Task: estimate the DFT-PBEsol result for a neutral Zn vacancy (site 4 of 5) in Be2Zn5S4Se3 (space group R3m) (56-atom cell, from the pure elements) (remark: doubtful).
Answer: E_f 2.81 eV

Q: What does DFT-r2SCAN give for WMoS2Te2 (space group P-3m1) (remark: doubtful: it includes the strain energy of another functional's geometry)?
A: The formation energy is -0.51 eV/atom.

Q: What does DFT-HSE06 give for Au at the Mg position (site 5 of 7) in Mg14ZrAl intermetallic (space group Amm2) (sublattice concentration 1/28)?
A: The D(E) averaged from about 0.4 eV below to about 0.4 eV above E_F is 0.377 states/eV per atom.

Task: estimate the HISS result for the (010) surface of Ba2CaTaO6 (space group C2/m) (11.9 Å film).
Answer: D(E) averaged from about 0.2 eV below to about 0.2 eV above E_F 0.547 states/eV per atom